Simulation summary

Calculations on CdAs2 [I4122] (temperature: 300, bands: hse06, carriers: holes, doping: 19) with AMSET without the carriers' screening of phonons (r²SCAN's bands fitted to HSE06's, with spin-orbit coupling) yield a mobility of holes at 300 K by AMSET of 86 cm²/(V s), a mobility of holes at 300 K by AMSET along the second-best axis of 58 cm²/(V s), a share of polar phonons in the pure crystal's scattering of holes at 300 K of 99 %, a rate at which polar phonons scatter holes in the pure crystal at 300 K of 42.5 per ps, a mobility with 10¹⁹ holes per cm³ at 300 K by AMSET of 62 cm²/(V s) and a conductivity with 10¹⁹ holes per cm³ at 300 K by AMSET of 99 S/cm. Experiment gives it a hole mobility of 100 cm²/(V s) (300 K).

With DFT-r2SCAN, we obtain for Ca4 N8 Nb1 Ta3 [P2/m] a shear modulus of 152 GPa and a Young's modulus of 365 GPa.

With DFT-r2SCAN, we obtain for Zn2PdO3 [P42/mmc] a volume of 12.1 Å³/atom.

Calculations on Sn2GeRuS4 [P1] with HSEsol yield a theoretical least direct gap of 2.16 eV, a density of 5.39 g/cm³ and an energy above competing phases of 52 meV/atom.